* ScTiNi4Al2 (space group P4/mmm), Al-site Cd (14-fold site), 1-in-8 replacement: LDA density of states N(E) averaged over approximately E_F ± 0.4 eV 0.688 states/eV per atom
* CaLa3Te4 (space group Cmmm), neutral missing Te atom (next to 1 Ca and 5 La), calculated in a cell of 32 atoms: r2SCAN density of states N(E) averaged over approximately E_F ± 0.4 eV 0.622 states/eV per atom
* CV2 (space group P-3m1): vdW-DF3-opt2 (remark: doubtful: the average over energy may be far from the value at the Fermi level itself, and can even change the other way) density of states N(E) averaged over approximately E_F ± 0.4 eV 0.623 states/eV per atom
* Mo5B2P (space group Fmmm), B-site C, 1-in-8 replacement: rev-vdW-DF2 density of states N(E) averaged over approximately E_F ± 0.4 eV 0.648 states/eV per atom
* 1T-palladium ditelluride: r2SCAN+SOC density of states N(E) averaged over approximately E_F ± 0.4 eV 0.455 states/eV per atom
* Mg2RhAl3 (space group P63/mmc): vdW-DF-cx density of states N(E) averaged over approximately E_F ± 0.4 eV 0.386 states/eV per atom
* La5Ga2Sn (space group I4/mcm): BEEF-vdW density of states N(E) averaged over approximately E_F ± 0.4 eV 1.208 states/eV per atom
* La2NiAgZn (space group P21/m), Li substituting for Ag, 25% Li: vdW-DF2 density of states N(E) averaged over approximately E_F ± 0.4 eV 0.838 states/eV per atom
* ZrPd3 (space group I4/mmm): HSE06 density of states N(E) averaged over approximately E_F ± 0.4 eV 0.284 states/eV per atom
* ScAs (space group P63/mmc): GAM density of states N(E) averaged over approximately E_F ± 0.4 eV 0.209 states/eV per atom
* yttrium tetraboride (space group P4/mbm), Y-site Zr, 1-in-8 replacement: HSE06 density of states N(E) averaged over approximately E_F ± 0.4 eV 0.097 states/eV per atom
* Ga5N4As (space group R3m), neutral missing N atom (site 4 of 4), calculated in a cell of 30 atoms: SOGGA density of states N(E) averaged over approximately E_F ± 0.4 eV 0.191 states/eV per atom